Computed values

compound, symmetry, system, theory, lattice strain perpendicular to the (0001) planes [%]
hexagonal Ba1 Te3 Ti1, P6₃/mmc, -2% equibiaxial strain in (0001), r2SCAN, 1.306